Simulation summary

We ran SevenNet-0 (machine-learned potential) on In at the Zn position (site 1 of 3) in CdHg2Zn3S6 in P3m1, trigonal (1 in every 12 substituted) and found that its substitution energy E_sub is 0.26 eV. When the (010) surface plane of Zr2Ti3Ge4 in P21/c, monoclinic (10.3 Å slab) is calculated with DFT-LDA, the mean density of states in a window of roughly ±0.2 eV centred on EF is 0.813 states/eV per atom.